Relaxed structures from a DFT study of an ordered monolayer of the alkyne C14H26 (R-C≡CH → RCC* + ½ H2, R = dodecyl) on bare Ta(110)

They can include metastable forms, forms that only their symmetry keeps from distorting, and reference structures, such as a clean host or a free molecule. Many lattices were held, and may come from another functional. Learned potentials proposed many of the starting structures, and made any amorphous part.

A slab (28 C, 50 H and 20 Ta atoms), relaxed in rev-vdW-DF2 with the first 10 atoms held:
98
Lattice="6.6556 5.3786 0 -3.8032 2.6893 0 0 0 42" pbc="T T F"
Ta -1.902 1.345 1
Ta 0.951 1.345 1
Ta 0 4.034 1
Ta 2.852 4.034 1
Ta 1.902 6.723 1
Ta 0 0 3.329
Ta -0.951 2.689 3.329
Ta 1.902 2.689 3.329
Ta 0.951 5.379 3.329
Ta 3.803 5.379 3.329
Ta 0.956 1.338 5.606
Ta 0.001 4.036 5.605
Ta 2.854 4.038 5.64
Ta 4.759 6.715 5.639
Ta 1.905 6.72 5.663
Ta -0.917 2.713 7.926
Ta 1.885 2.657 7.932
Ta -3.739 2.682 8.068
Ta 0.903 5.371 8.062
Ta 3.808 5.373 8.115
C -1.231 0.984 9.257
C 2.192 4.383 9.272
C -2.312 1.821 9.572
C 3.276 3.553 9.574
C -2.493 2.296 11.024
C 3.609 3.101 11.004
H 0.242 4.781 10.961
H -3.296 3.047 11.084
H -1.551 2.806 11.313
H 4.41 3.755 11.4
H 1.587 2.521 11.548
H 2.953 6.033 11.73
H 4.699 5.791 11.935
C 2.433 3.088 11.983
C 3.892 6.545 12.016
H 2.062 4.115 12.152
H -0.636 4.098 13.124
C 2.867 2.459 13.305
C 3.814 7.048 13.457
H 3.018 7.814 13.545
H -1.893 2.186 13.703
H -0.017 5.659 13.658
H 0.91 1.97 14.109
H 4.294 5.112 14.282
H 2.568 5.502 14.331
C 1.829 2.502 14.425
C 3.577 5.935 14.479
H 1.526 3.55 14.611
H -1.183 3.517 15.543
C -1.433 4.58 15.716
C 3.746 6.384 15.93
H -1.906 1.461 16.042
H -0.472 5.073 15.965
H 3.019 7.187 16.169
H 4.24 4.393 16.592
H 0.474 1.509 16.702
C 1.44 2.007 16.921
H 2.572 4.865 16.949
C 3.614 5.241 16.937
H 1.195 3.073 17.096
H -1.638 3.006 18.062
C -1.747 4.099 18.187
H -0.718 4.491 18.303
H 5.078 6.034 18.302
C 4.053 5.616 18.353
H 3.412 6.432 18.746
H 0.804 6.284 18.876
C 4.051 4.44 19.331
H 0.227 1.365 19.355
C 1.274 1.704 19.465
H 3.015 4.08 19.481
H 1.214 2.801 19.613
H 5.717 5.137 20.509
H -1.972 2.643 20.612
C -1.903 3.746 20.701
H -0.82 3.975 20.722
C 4.684 4.778 20.68
H 4.141 5.627 21.142
H 1.412 5.428 21.18
C 0.923 6.298 21.665
H 3.694 3.285 21.904
H 0.184 1.283 22.011
C 1.269 1.503 22.02
H 1.347 2.605 22.108
H 2.694 6.962 22.695
C 1.669 6.64 22.955
H -1.955 2.439 23.146
C -1.889 3.54 23.243
H -0.808 3.771 23.248
H 4.991 4.825 23.433
H 2.214 4.598 23.492
C 1.739 5.482 23.95
H 0.733 5.182 24.286
H 0.208 1.04 24.591
C 1.282 1.289 24.564
H 1.372 2.38 24.703
H 2.324 5.751 24.844
H -2.04 3.49 25.426

A slab (28 C, 50 H and 20 Ta atoms), relaxed in rev-vdW-DF2 with the first 10 atoms held:
98
Lattice="6.6556 5.3786 0 -3.8032 2.6893 0 0 0 42" pbc="T T F"
Ta -1.902 1.345 1
Ta 0.951 1.345 1
Ta 0 4.034 1
Ta 2.852 4.034 1
Ta 1.902 6.723 1
Ta 0 0 3.329
Ta -0.951 2.689 3.329
Ta 1.902 2.689 3.329
Ta 0.951 5.379 3.329
Ta 3.803 5.379 3.329
Ta 0.923 1.336 5.588
Ta 0.009 4.042 5.633
Ta 2.874 4.05 5.618
Ta 1.881 6.721 5.673
Ta 4.726 6.727 5.676
Ta 1.918 2.711 7.812
Ta -1.097 2.769 7.931
Ta -0.082 0.117 8.119
Ta 3.717 5.384 8.115
Ta 0.918 5.254 8.168
C 0.488 1.833 9.184
C 5.031 4.416 9.304
C 0.491 3.232 9.484
C 2.421 6.427 9.62
H 0.238 4.911 10.846
C 0.188 3.802 10.865
H 4.054 6.417 11.017
H -0.867 3.566 11.121
C 2.954 6.335 11.057
H 2.756 5.323 11.453
H -0.354 0.321 11.59
H 2.159 3.438 11.69
C 1.103 3.286 11.983
C 2.423 7.381 12.043
H 0.971 2.193 12.094
H 5.152 4.519 12.244
H -2.369 2.201 13.109
H 0.784 5.1 13.104
C 0.804 4.009 13.297
C 3.231 7.324 13.34
H -0.221 3.75 13.631
H 3.257 6.278 13.707
H -0.16 1.21 14.122
H 2.819 3.983 14.09
C 1.793 3.74 14.431
C -0.114 0.159 14.47
H 1.805 2.662 14.682
H 5.502 5.263 14.742
H -1.984 3.035 15.417
H 1.404 5.633 15.396
C -3.017 2.749 15.702
C 1.462 4.563 15.677
H 0.446 4.295 16.032
H 3.704 7.067 16.017
H 3.471 4.681 16.478
H 0.264 1.97 16.584
C 2.455 4.404 16.827
C 0.344 0.909 16.892
H 2.519 3.339 17.123
H -0.675 0.608 17.206
H 2.01 6.315 17.741
H -1.484 3.779 17.754
C 2.087 5.252 18.045
C -2.501 3.482 18.078
H -2.418 2.419 18.378
H 1.072 4.969 18.393
H 4.082 5.427 18.867
H 0.805 2.693 18.993
C 3.071 5.129 19.208
C 0.897 1.63 19.29
H 3.157 4.066 19.507
H -0.114 1.324 19.628
H -0.917 4.513 20.119
H 2.591 7.032 20.124
C 2.676 5.969 20.422
C -1.925 4.198 20.456
H -1.824 3.133 20.741
H 1.661 5.671 20.757
H 4.662 6.149 21.263
H 1.376 3.392 21.4
C 3.649 5.844 21.594
C 1.477 2.326 21.683
H 3.739 4.78 21.887
H 0.469 2.01 22.018
H -0.344 5.232 22.515
H 3.17 7.739 22.518
C 2.46 2.198 22.846
C 3.245 6.675 22.811
H -1.221 3.82 23.104
H 2.227 6.38 23.13
H -1.422 1.453 23.696
H 1.904 4.052 23.858
C 4.213 6.529 23.985
C 2.029 2.98 24.086
H 4.265 5.482 24.328
H 1.062 2.61 24.468
H 3.91 7.15 24.843
H 2.765 2.892 24.9

A slab (28 C, 50 H and 20 Ta atoms), relaxed in rev-vdW-DF2 with the first 10 atoms held:
98
Lattice="6.6556 5.3786 0 -3.8032 2.6893 0 0 0 42" pbc="T T F"
Ta -1.902 1.345 1
Ta 0.951 1.345 1
Ta 0 4.034 1
Ta 2.852 4.034 1
Ta 1.902 6.723 1
Ta 0 0 3.329
Ta -0.951 2.689 3.329
Ta 1.902 2.689 3.329
Ta 0.951 5.379 3.329
Ta 3.803 5.379 3.329
Ta -0.002 4.007 5.592
Ta 2.856 4.047 5.632
Ta 1.91 6.752 5.619
Ta 0.96 1.325 5.678
Ta 4.756 6.705 5.68
Ta 0.971 5.405 7.817
Ta 2.025 2.579 7.916
Ta -0.812 2.661 8.148
Ta 2.889 8.002 8.123
Ta 3.701 5.312 8.162
C 0.637 3.763 9.185
C 5.336 6.219 9.314
C 1.957 4.237 9.479
C -2.375 1.717 9.631
C 2.584 4.043 10.859
H 3.57 4.543 10.928
H 2.796 2.961 10.983
C -2.705 2.107 11.082
H -2.74 3.21 11.143
H 2.919 7.156 11.302
H 0.683 4.048 11.88
H -0.736 1.94 11.997
C 1.689 4.488 12.022
H 1.554 5.587 11.999
H 4.941 5.849 12.113
C -1.767 1.575 12.168
H 2.39 2.94 13.344
C 2.265 4.041 13.365
C -2.273 1.998 13.548
H 3.285 4.456 13.491
H -2.235 3.103 13.631
H 3.308 7.113 13.621
H 0.375 4.056 14.42
C 1.412 4.415 14.577
H 5.13 5.646 14.607
C -1.545 1.368 14.735
H 1.343 5.518 14.665
H -0.485 1.691 14.754
H 2.051 2.723 15.754
C 1.96 3.822 15.875
H 2.992 4.19 16.044
H 3.358 6.818 15.987
C -2.223 1.701 16.065
H -2.197 2.797 16.232
H 0.065 3.788 16.917
C 1.106 4.113 17.109
H 5.061 5.271 17.069
H 1.055 5.207 17.28
C 5.024 6.36 17.276
H -0.58 1.296 17.429
H 1.702 2.328 18.17
C 1.626 3.417 18.367
H 3.165 6.304 18.371
H 2.659 3.756 18.578
C 4.218 6.596 18.554
H -2.463 2.302 18.784
H -0.288 3.336 19.372
H 4.811 4.751 19.515
C 0.753 3.64 19.601
H 0.707 4.723 19.834
C 4.744 5.828 19.767
H -0.876 0.771 19.991
H 1.294 1.791 20.585
C 1.243 2.872 20.829
H 2.834 5.689 20.77
C 3.871 5.999 21.01
H 2.282 3.174 21.064
H 3.809 7.074 21.273
H -0.68 2.789 21.821
H 4.447 4.136 21.947
C 0.364 3.068 22.064
C 4.366 5.208 22.219
H 0.333 4.145 22.325
H 5.394 5.53 22.475
H 0.842 1.188 23.013
H 2.443 5.02 23.183
C 0.835 2.264 23.276
C 3.466 5.349 23.447
H 1.886 2.523 23.501
H 3.377 6.419 23.713
H -1.082 2.231 24.32
H 4.06 3.484 24.412
C -0.028 2.488 24.517
C 3.968 4.557 24.653
H 0 3.545 24.832
H 4.963 4.909 24.973
H 0.315 1.877 25.367
H 3.286 4.65 25.513

A slab (28 C, 50 H and 20 Ta atoms), relaxed in rev-vdW-DF2 with the first 10 atoms held:
98
Lattice="6.6556 5.3786 0 -3.8032 2.6893 0 0 0 42" pbc="T T F"
Ta -1.902 1.345 1
Ta 0.951 1.345 1
Ta 0 4.034 1
Ta 2.852 4.034 1
Ta 1.902 6.723 1
Ta 0 0 3.329
Ta -0.951 2.689 3.329
Ta 1.902 2.689 3.329
Ta 0.951 5.379 3.329
Ta 3.803 5.379 3.329
Ta 0.956 1.343 5.607
Ta -0.009 4.033 5.638
Ta 1.896 6.732 5.636
Ta 4.753 6.717 5.607
Ta 2.836 4.044 5.669
Ta -0.006 0.055 7.961
Ta -0.997 2.667 7.968
Ta 1.817 2.683 8.049
Ta 3.761 5.464 8.05
Ta 0.916 5.399 8.109
C 5.11 4.555 9.25
C -0.689 4.395 9.265
C 0.444 3.627 9.566
C 2.436 6.474 9.565
C 0.863 3.29 11.007
C 2.957 6.394 11.011
H 4.052 6.525 10.999
H 1.964 3.331 11.067
H 0.603 2.234 11.216
H 2.787 5.372 11.401
H -0.455 0.362 11.489
H 0.338 5.248 11.777
C 2.343 7.428 11.959
C 0.268 4.19 12.094
H 5.068 4.532 12.101
H -0.812 3.978 12.219
H -2.541 2.39 13.14
H 2.091 4.21 13.244
C 3.063 7.459 13.305
C 1.016 4 13.416
H 0.97 2.936 13.721
H 3.115 6.434 13.722
H -0.54 1.334 13.909
H 0.477 5.935 14.223
C -0.428 0.319 14.339
C 0.522 4.881 14.562
H 5.201 5.352 14.567
H -0.518 4.606 14.828
H -2.399 3.456 15.387
H 2.449 5.077 15.519
C 0.388 0.396 15.628
C 1.416 4.787 15.799
H 3.386 7.44 16.027
H 1.484 3.731 16.127
H -0.379 2.3 16.329
H 4.644 4.012 16.63
C -0.216 1.277 16.721
H -1.22 0.896 16.994
C 0.953 5.653 16.969
H -0.058 5.331 17.289
H 1.666 1.72 17.681
H 2.911 5.938 17.843
C 0.666 1.337 17.966
C 1.904 5.605 18.164
H -2.965 2.997 18.339
H 2.029 4.555 18.494
H -0.064 3.227 18.739
H 5.102 4.813 19.018
C 0.109 2.195 19.102
C 1.445 6.455 19.348
H -0.886 1.809 19.403
H 0.449 6.105 19.686
H 2.025 2.612 20.011
H 3.41 6.793 20.192
C 1.033 2.227 20.319
C 2.419 6.423 20.526
H 1.21 1.191 20.669
H 2.581 5.373 20.838
H 0.325 4.105 21.136
H 5.584 5.602 21.42
C 0.507 3.068 21.481
C 1.952 7.242 21.729
H -0.482 2.68 21.799
H 4.769 4.176 22.066
H 2.434 3.486 22.361
H -2.75 2.24 22.568
C 1.452 3.091 22.683
C 2.932 7.21 22.901
H 1.64 2.054 23.017
H 3.128 6.159 23.183
H 0.742 4.964 23.549
H -0.613 0.974 23.866
C 0.923 3.919 23.852
C 6.241 5.298 24.12
H -0.034 3.515 24.224
H 5.301 4.869 24.506
H 1.631 3.93 24.696
H -3.481 2.592 24.939

A slab (14 C, 25 H and 12 Ta atoms), relaxed in rev-vdW-DF2 with the first 6 atoms held:
51
Lattice="4.754 2.6893 0 -3.8032 2.6893 0 0 0 42" pbc="T T F"
Ta -1.902 1.345 1
Ta 0.951 1.345 1
Ta 0 4.034 1
Ta 0 0 3.329
Ta -0.951 2.689 3.329
Ta 1.902 2.689 3.329
Ta -1.901 1.347 5.642
Ta -0.004 4.03 5.634
Ta 0.954 1.341 5.661
Ta -0.896 2.657 8.046
Ta 1.942 2.704 7.98
Ta 0.944 5.333 7.966
C 1.555 0.903 9.211
C 0.453 1.695 9.537
H -1.945 1.42 11.009
C 0.139 1.997 11.014
H -0.071 3.076 11.122
H 3.908 2.815 11.528
C -1.037 1.215 11.608
H 1.05 1.784 11.605
C -1.276 1.614 13.065
H -1.347 2.72 13.119
H 1.337 3.993 13.083
H 2.268 2.598 13.65
H -0.393 1.34 13.676
C 2.218 3.705 13.689
C 2.009 4.159 15.134
H -2.745 2.578 15.167
H -0.147 3.962 15.153
H 0.711 2.534 15.745
H 2.875 3.841 15.748
C 0.718 3.642 15.767
H 2.169 1.288 17.231
H 4.359 2.542 17.225
C 0.526 4.123 17.205
H -0.806 2.535 17.829
C -0.775 3.643 17.846
H 1.385 3.79 17.821
H 0.688 1.294 19.331
H 2.875 2.552 19.296
C -0.955 4.133 19.282
C 1.555 0.96 19.935
H -2.277 2.541 19.914
H -0.09 3.805 19.891
H -0.791 1.258 21.448
C 1.383 1.442 21.376
H 1.402 2.548 21.393
C 0.094 0.936 22.022
H -1.549 3.805 21.975
H 1.028 5.212 22.06
H -0.019 1.308 23.053

A slab (14 C, 25 H and 12 Ta atoms), relaxed in rev-vdW-DF2 with the first 6 atoms held:
51
Lattice="4.754 2.6893 0 -3.8032 2.6893 0 0 0 42" pbc="T T F"
Ta -1.902 1.345 1
Ta 0.951 1.345 1
Ta 0 4.034 1
Ta 0 0 3.329
Ta -0.951 2.689 3.329
Ta 1.902 2.689 3.329
Ta -1.901 1.347 5.638
Ta -0.004 4.029 5.637
Ta 0.954 1.34 5.66
Ta -0.894 2.645 8.045
Ta 1.943 2.704 7.979
Ta 0.948 5.325 7.97
C 1.562 0.904 9.206
C 0.458 1.688 9.533
C 0.056 1.873 11.006
H 3.837 2.625 10.968
H -0.801 2.56 11.078
H 0.9 2.349 11.544
C -0.293 0.534 11.667
H -3.171 2.638 11.82
H 2.709 3.826 12.764
C 3.704 3.396 12.984
H -0.532 3.962 13.088
H -0.531 1.452 13.617
C 3.532 2.099 13.778
H 0.697 4.511 14.236
H 1.47 2.319 14.377
C 2.458 2.199 14.863
H -1.431 2.755 15.214
H 2.617 3.121 15.455
C -1.387 3.688 15.808
H 0.289 0.984 16.202
H -0.439 3.639 16.378
C 1.234 1.029 16.778
H 1.218 2.002 17.308
H 2.252 4.303 17.279
C -2.542 2.588 17.805
H 3.884 2.493 18.174
H -1.604 2.65 18.391
C 1.016 5.284 18.758
H 0.001 0.891 19.258
H 1.156 3.197 19.313
C 1.079 4.182 19.816
H -1.051 4.079 20.171
H 2.011 4.291 20.405
C -0.121 4.171 20.763
H -0.009 2.06 21.31
H 3.616 2.458 21.278
C -0.056 3.048 21.799
H 0.841 3.144 22.433
H -0.937 3.054 22.46

A slab (14 C, 25 H and 12 Ta atoms), relaxed in rev-vdW-DF2 with the first 6 atoms held:
51
Lattice="4.754 2.6893 0 -3.8032 2.6893 0 0 0 42" pbc="T T F"
Ta -1.902 1.345 1
Ta 0.951 1.345 1
Ta 0 4.034 1
Ta 0 0 3.329
Ta -0.951 2.689 3.329
Ta 1.902 2.689 3.329
Ta -1.899 1.347 5.639
Ta -0.003 4.028 5.64
Ta 0.947 1.349 5.665
Ta -1.006 2.726 8.047
Ta 1.9 2.729 7.981
Ta 4.703 2.674 7.97
C 0.336 1.782 9.224
C 1.422 0.968 9.535
H -1.665 2.19 10.939
C -2.083 3.205 10.979
H -0.309 4.439 11.118
H 0.752 0.442 11.511
H 1.63 3.316 11.759
C -1.128 4.096 11.782
C 2.032 2.595 12.493
H -0.649 3.463 12.55
H -0.896 1.009 12.857
H 1.164 2.231 13.077
C 3.017 3.278 13.443
H -2.744 2.496 13.701
H 3.464 2.505 14.096
C -2.327 1.686 14.326
H -0.434 2.649 14.728
H 1.574 3.962 14.9
C -1.302 2.267 15.3
H 1.564 1.514 15.551
H -0.907 1.454 15.939
C -1.845 3.387 16.186
H 0.057 4.338 16.571
H -2.71 3.006 16.764
C -0.803 3.949 17.152
H 2.075 3.196 17.444
H -0.401 3.126 17.773
C 2.469 2.366 18.062
H -0.375 0.61 18.457
H 1.607 1.978 18.637
C 3.518 2.907 19.034
H -2.161 2.145 19.353
H 0.112 4.763 19.643
C -1.758 1.315 19.961
H 0.146 2.3 20.359
H 2.143 3.611 20.544
C -0.692 1.851 20.916
H -0.277 1.044 21.543
H -1.098 2.624 21.587

A slab (12 Ta atoms), relaxed in rev-vdW-DF2 with the first 6 atoms held:
12
Lattice="4.754 2.6893 0 -3.8032 2.6893 0 0 0 42" pbc="T T F"
Ta -1.902 1.345 1
Ta 0.951 1.345 1
Ta 0 4.034 1
Ta 0 0 3.329
Ta -0.951 2.689 3.329
Ta 1.902 2.689 3.329
Ta -1.902 1.345 5.657
Ta 0.951 1.345 5.659
Ta 0 4.034 5.657
Ta -0.952 2.689 7.897
Ta 1.902 2.691 7.897
Ta 4.753 2.689 7.897

A slab (28 C, 50 H and 28 Ta atoms), relaxed in rev-vdW-DF2 with the first 14 atoms held:
106
Lattice="-9.5081 2.6893 0 -0.9508 -5.3786 0 0 0 42" pbc="T T F"
Ta -2.852 -4.034 1
Ta -9.508 -1.345 1
Ta -6.656 -1.345 1
Ta -3.803 -1.345 1
Ta -0.951 -1.345 1
Ta -7.606 1.345 1
Ta -4.754 1.345 1
Ta -7.606 -2.689 3.329
Ta -4.754 -2.689 3.329
Ta -1.902 -2.689 3.329
Ta -8.557 0 3.329
Ta -5.705 0 3.329
Ta -2.852 0 3.329
Ta 0 0 3.329
Ta -5.709 -4.032 5.621
Ta -2.852 -4.024 5.641
Ta -3.796 -1.331 5.645
Ta -0.947 -1.347 5.647
Ta -7.614 1.341 5.64
Ta -9.514 -1.352 5.66
Ta -6.66 -1.343 5.66
Ta -4.766 -2.686 7.925
Ta -5.664 0.011 7.941
Ta -7.6 -2.737 7.97
Ta -8.519 -0.006 7.991
Ta -2.843 0.042 7.966
Ta -9.514 2.643 7.992
Ta -1.866 -2.706 8.083
C -8.88 -1.802 9.237
C -3.231 -1.747 9.247
C -4.346 -0.935 9.424
C -9.996 -1.015 9.549
H -5.972 0.095 10.434
H -6.1 -2.456 10.657
C -5.095 -0.562 10.691
H -1.197 0.026 10.733
C -0.966 -3.562 11.008
H -1.734 -2.777 11.075
H -4.457 0.068 11.342
C -5.621 -1.8 11.416
C -1.544 -4.883 11.541
H -9.62 -0.545 11.633
H -4.764 -2.375 11.816
H -9.284 2.47 11.756
H -7.429 -0.847 12.096
H -7.772 -3.311 12.227
H -2.64 -1.12 12.406
H -3.254 -3.987 12.495
C -6.636 -1.5 12.511
C -2.447 -4.699 12.761
C -7.271 -2.776 13.06
H -6.161 -0.926 13.33
C -2.125 -0.626 13.253
H -6.474 -3.457 13.423
H -1.884 -4.219 13.587
H -1.329 -1.327 13.57
H -9.067 -1.845 13.824
H -8.467 1.038 13.881
H -4.231 -2.257 14.091
H -3.931 0.253 14.06
C -8.273 -2.528 14.184
C -3.119 -0.423 14.399
C -7.955 1.565 14.712
C -3.733 -1.723 14.923
H -7.772 -1.995 15.015
H -7.154 0.877 15.053
H -2.619 0.109 15.232
H -2.925 -2.397 15.27
H -0.238 -0.215 15.516
H -0.556 -2.723 15.571
H -5.544 -0.834 15.709
H -5.855 -3.338 15.765
C -8.94 1.796 15.856
C -4.735 -1.507 16.058
C -9.555 0.506 16.396
C -5.35 -2.802 16.592
H -8.746 -0.17 16.737
H -8.426 2.329 16.678
H -4.542 -3.477 16.937
H -4.238 -0.968 16.888
H -1.841 -1.279 17.197
H -2.158 -3.782 17.266
H -7.151 -1.901 17.382
C -1.032 -1.953 17.541
H -6.512 0.97 17.458
C -6.343 -2.574 17.732
C -1.642 -3.243 18.086
C -6.008 1.516 18.279
H -0.831 -3.918 18.423
H -0.52 -1.415 18.361
H -5.838 -2.032 18.555
H -5.201 0.847 18.636
H -3.428 -2.341 18.906
H -2.799 0.512 18.963
H -8.771 -2.973 19.054
C -2.621 -3.02 19.239
H -8.098 -0.124 19.183
C -7.004 1.751 19.416
C -3.223 -4.323 19.765
C -7.591 0.454 19.973
H -2.1 -2.491 20.06
H -7.455 -3.065 20.227
H -1.486 0.385 20.151
H -6.8 -0.188 20.394
H -3.943 -4.144 20.579
H -8.326 0.647 20.771

A slab (28 C, 50 H and 28 Ta atoms), relaxed in rev-vdW-DF2 with the first 14 atoms held:
106
Lattice="0 8.0679 0 -6.6556 2.6893 0 0 0 42" pbc="T T F"
Ta -1.902 1.345 1
Ta -5.705 4.034 1
Ta -2.852 4.034 1
Ta 0 4.034 1
Ta -3.803 6.723 1
Ta -0.951 6.723 1
Ta -4.754 9.412 1
Ta 0 0 3.329
Ta -3.803 2.689 3.329
Ta -0.951 2.689 3.329
Ta -4.754 5.379 3.329
Ta -1.902 5.379 3.329
Ta -5.705 8.068 3.329
Ta -2.852 8.068 3.329
Ta -1.896 1.357 5.621
Ta -5.701 4.022 5.639
Ta -3.796 6.721 5.639
Ta -0.952 6.713 5.632
Ta -4.758 9.407 5.641
Ta -2.861 4.034 5.678
Ta -0.007 4.03 5.672
Ta -0.007 8.043 7.933
Ta -2.84 8.111 7.937
Ta -3.852 2.691 7.98
Ta -1.013 2.703 7.994
Ta -1.914 5.415 7.969
Ta -5.726 8.077 7.986
Ta -4.752 5.372 8.109
C -6.386 4.404 9.235
C -4.354 7.231 9.249
C -5.262 3.61 9.545
C -3.222 6.438 9.522
H -1.205 4.718 10.511
H -0.582 6.377 10.603
H -3.598 1.603 10.76
H -2.811 3.189 10.812
C -4.964 3.266 11.009
C -2.713 6.23 10.952
C -1.296 5.674 11.081
C -3.622 2.588 11.272
H -5.784 2.619 11.382
H -3.418 5.553 11.471
H -2.776 7.197 11.487
H -5.034 4.2 11.603
H -6.067 6.551 12.12
H -5.388 8.177 12.1
H -1.876 0.794 12.508
H -1.17 2.406 12.479
C -0.859 5.425 12.523
C -6.106 7.529 12.641
C -3.316 2.393 12.757
C -1.932 1.788 12.994
H -1.582 4.751 13.02
H -0.907 6.382 13.079
H -4.092 1.754 13.222
H -3.384 3.372 13.275
H -3.532 7.376 13.737
H -4.244 5.761 13.796
C -5.668 7.367 14.097
H -0.123 0.06 14.22
H -6.08 4.369 14.166
C -4.277 6.759 14.276
C -1.567 1.654 14.471
H -6.41 6.745 14.635
H -5.697 8.357 14.594
C -0.176 1.061 14.694
H -2.322 1.03 14.988
H -1.622 2.65 14.954
H -1.726 6.619 15.394
H -2.45 5.011 15.469
C -3.863 6.631 15.742
H -4.306 3.633 15.861
C -2.477 6.015 15.938
H -5.024 10.091 15.925
C -6.45 3.632 16.169
H -3.887 7.632 16.215
H -4.615 6.027 16.285
C -5.065 3.027 16.392
H -6.494 4.635 16.638
H -0.552 0.333 16.697
H -0.661 4.272 17.138
H -6.582 8.564 17.05
C -2.063 5.898 17.406
H -2.54 2.864 17.558
C -0.68 5.279 17.602
H -3.292 9.338 17.643
C -4.684 2.913 17.868
H -2.083 6.904 17.87
H -2.816 5.3 17.954
C -3.311 2.281 18.098
H -4.706 3.919 18.332
H -5.453 2.321 18.401
H -4.761 7.784 18.731
H -5.53 6.187 18.821
C -0.261 5.164 19.068
C -5.544 7.205 19.246
H -0.773 2.045 19.255
H -1.579 8.539 19.424
H -0.26 6.171 19.526
C -2.929 2.178 19.575
H -1.023 4.583 19.619
C -1.572 1.51 19.794
H -2.925 3.192 20.017
H -3.713 1.616 20.115
H -5.263 7.126 20.308
H -1.297 1.483 20.86

A slab (28 Ta atoms), relaxed in rev-vdW-DF2 with the first 14 atoms held:
28
Lattice="0 8.0679 0 -6.6556 2.6893 0 0 0 42" pbc="T T F"
Ta -1.902 1.345 1
Ta -5.705 4.034 1
Ta -2.852 4.034 1
Ta 0 4.034 1
Ta -3.803 6.723 1
Ta -0.951 6.723 1
Ta -4.754 9.412 1
Ta 0 0 3.329
Ta -3.803 2.689 3.329
Ta -0.951 2.689 3.329
Ta -4.754 5.379 3.329
Ta -1.902 5.379 3.329
Ta -5.705 8.068 3.329
Ta -2.852 8.068 3.329
Ta -1.901 1.345 5.657
Ta -5.705 4.034 5.657
Ta -2.852 4.034 5.657
Ta 0 4.034 5.657
Ta -3.803 6.723 5.657
Ta -0.951 6.723 5.657
Ta -4.754 9.413 5.657
Ta -0.001 0 7.907
Ta -3.802 2.69 7.907
Ta -0.949 2.69 7.906
Ta -4.754 5.378 7.907
Ta -1.902 5.379 7.907
Ta -5.704 8.067 7.907
Ta -2.852 8.068 7.906

A slab (28 C, 50 H and 28 Ta atoms), relaxed in rev-vdW-DF2 with the first 14 atoms held:
106
Lattice="8.5572 8.0679 0 -3.8032 2.6893 0 0 0 42" pbc="T T F"
Ta -1.902 1.345 1
Ta 0.951 1.345 1
Ta 0 4.034 1
Ta 2.852 4.034 1
Ta 1.902 6.723 1
Ta 4.754 6.723 1
Ta 3.803 9.412 1
Ta 0 0 3.329
Ta -0.951 2.689 3.329
Ta 1.902 2.689 3.329
Ta 0.951 5.379 3.329
Ta 3.803 5.379 3.329
Ta 2.852 8.068 3.329
Ta 5.705 8.068 3.329
Ta 0.951 1.37 5.606
Ta -0.006 4.038 5.633
Ta 3.797 9.381 5.593
Ta 2.842 4.043 5.656
Ta 1.909 6.739 5.663
Ta 4.777 6.749 5.689
Ta 6.659 9.394 5.655
Ta 4.736 10.685 7.815
Ta 0.934 5.379 7.944
Ta 1.815 2.747 8.016
Ta -1.041 2.826 7.965
Ta 3.84 5.39 8.045
Ta 2.891 8.121 8.005
Ta 5.825 8.122 8.077
C 0.411 1.627 9.116
C 2.49 6.318 9.226
C -0.884 1.155 9.504
C 1.359 7.085 9.541
H 5.097 9.158 10.545
H 2.664 3.834 10.625
H 5.81 7.552 10.869
C -1.337 1.135 10.953
C 4.684 4.481 11.005
H -0.033 5.198 11.028
H 4.39 5.517 11.243
C 5.833 8.62 11.189
H -1.311 2.174 11.343
C 3.5 3.551 11.296
H -0.589 0.573 11.551
H 1.725 6.899 11.665
H 0.919 3.287 12.272
H 3.258 8.766 12.25
H 1.808 1.8 12.619
H 3.903 7.155 12.577
C 5.383 8.728 12.647
C 3.006 3.606 12.74
C 1.688 2.855 12.942
C 3.969 8.214 12.897
H 2.863 4.665 13.036
H 5.449 9.789 12.961
H 6.098 8.179 13.292
H -0.027 5.889 13.423
H -0.921 2.763 13.965
H 5.206 5.633 13.978
H -0.146 1.201 14.268
H 2.088 6.724 14.286
C 1.197 2.9 14.388
C 3.535 8.326 14.358
C -0.172 2.257 14.607
C 2.131 7.782 14.614
H 1.153 3.957 14.723
H 3.585 9.387 14.678
H 1.942 2.409 15.046
H 4.26 7.786 14.998
H -2.756 2.249 15.678
H 3.368 5.134 15.697
H 0.282 6.237 15.999
H 6.53 8.736 15.984
C -0.626 2.317 16.065
C 1.696 7.871 16.077
C -2.013 1.727 16.313
C 4.107 4.606 16.331
H -0.616 3.373 16.403
H 5.525 6.24 16.404
H 0.115 1.793 16.7
H 2.434 7.343 16.712
H 1.54 4.601 17.413
H 3.978 9.804 17.418
H 2.284 3.026 17.709
H 4.714 8.228 17.731
C -2.444 1.811 17.777
C 3.671 4.683 17.793
C 2.289 4.083 18.045
C 4.73 9.29 18.049
H -2.431 2.872 18.099
H 3.678 5.74 18.124
H -1.695 1.297 18.409
H 4.417 4.165 18.427
H -0.297 3.995 19.136
H 5.961 6.575 19.175
H 0.496 2.439 19.461
C 1.849 4.148 19.508
H 2.923 7.701 19.53
C 4.31 9.385 19.517
C 0.483 3.505 19.744
H 1.827 5.205 19.835
H 8.116 7.759 19.825
C 2.935 8.775 19.785
H 2.61 3.651 20.138
H 5.07 8.885 20.145
H 0.175 3.569 20.799
H 6.447 6.181 20.843

A slab (28 Ta atoms), relaxed in rev-vdW-DF2 with the first 14 atoms held:
28
Lattice="8.5572 8.0679 0 -3.8032 2.6893 0 0 0 42" pbc="T T F"
Ta -1.902 1.345 1
Ta 0.951 1.345 1
Ta 0 4.034 1
Ta 2.852 4.034 1
Ta 1.902 6.723 1
Ta 4.754 6.723 1
Ta 3.803 9.412 1
Ta 0 0 3.329
Ta -0.951 2.689 3.329
Ta 1.902 2.689 3.329
Ta 0.951 5.379 3.329
Ta 3.803 5.379 3.329
Ta 2.852 8.068 3.329
Ta 5.705 8.068 3.329
Ta -1.901 1.344 5.656
Ta 0.951 1.345 5.655
Ta 0 4.034 5.656
Ta 2.852 4.034 5.656
Ta 1.903 6.724 5.656
Ta 4.754 6.723 5.656
Ta 3.804 9.413 5.656
Ta 0 0.001 7.895
Ta -0.949 2.69 7.892
Ta 1.901 2.692 7.896
Ta 0.954 5.379 7.893
Ta 3.804 5.38 7.896
Ta 2.853 8.068 7.894
Ta 5.706 8.067 7.894
